Calculated properties

InScSe₂ (space group R3̄m) was studied in the study of doping limits (r²SCAN+rVV10, against HSE06's band edges), where its n-type doping limit below the conduction-band bottom equals 0.82 eV and its p-type doping limit above the valence-band top equals -1.07 eV.

Within r²SCAN+rVV10, BaO₃Sc (space group Pm3̄m) (remark: with most of the surface rearranged) is found to have an elongation of the equilibrium shape of 1, a flatness of the equilibrium shape of 1, a mean surface energy of the equilibrium shape of 1.012 J/m², a formation energy of a 5 nm particle of -3.008 eV per atom and a sphericity of the equilibrium shape of 0.97.

Au₆CaGe₂ (space group P4/mmm) was studied in r²SCAN, where its energy of formation equals -0.26 eV per atom.

ordered Sc₃.₅In₁.₅N(010) surface (space group Cmmm) was studied in RPBE, where its adsorption energy of N by RPBE equals -1.16 eV.

Within r²SCAN, neutral V(Ir) in IrZn₃ (space group Pm3̄m) is found to have a change of the net moment by a vacancy of 0.00 μB.

Hf₂Sb₃Te (space group Cm) was studied in r²SCAN, where its bulk modulus equals 81 GPa.

Ti2V3C4 (space group C2/m) was studied in r²SCAN, where its density equals 5.33 g/cm³, its energy above competing phases equals 43 meV/atom, its cohesive energy equals 6.73 eV/atom and its states at Fermi level equals 0.42 per eV per atom.

ThCr2Si2-type Co₂Si₂Sr(001) surface was studied in r²SCAN (remark: on (001), next to Si and Sr), where its energy of H2's fragments side by side in r2SCAN equals 0.44 eV.

In the lab, SrLaFeO4 (K2NiF4 type, I4/mmm) shows an ordered moment of 4.96 μB (single crystal, for Fe). SrLaFeO4 (space group P4/nmm) was studied in r²SCAN+U, where its largest atomic moment equals 3.84 μB, its magnetisation equals 0.00 T and its lead of parallel spins over the best other order equals -220 meV per magnetic atom.

Within DD-r²SCANH with spin-orbit coupling, dolomite-type C₂MgO₆Sr is found to have a calculated band gap of 9.67 eV.

Sc3HfSi8 (space group Pmm2) was studied in r²SCAN, where its density equals 4.47 g/cm³, its energy above competing phases equals 48 meV/atom, its cohesive energy equals 5.18 eV/atom and its states at Fermi level equals 0.29 per eV per atom.

Interstitial He in Ti5TaC3 (space group C2/m) was studied in r²SCAN, where its binding energy of one added He atom equals -2.32 eV, its volume that one added He atom takes up equals 2.5 Å³ and its change of the cell's net moment with one He atom added equals 0.00 μB.

ordered Mg₀.₂Hg₀.₈Te (space group I4̄m2) was studied in r²SCAN, where its volume equals 35.0 Å³ per atom.

Br₄ClNb (space group P1̄) was studied in HSE, where its calculated least direct gap equals 2.59 eV and its calculated band gap with spin-orbit coupling equals 2.46 eV.

Within r²SCAN, ZnBeO2 (space group Pna21) is found to have a density of 4.91 g/cm³, an energy above competing phases of 27 meV/atom and a cohesive energy of 5.02 eV/atom.

Within r²SCAN+rVV10, HfPd₅(010) surface (space group C2/m) is found to have a work function of 4.73 eV.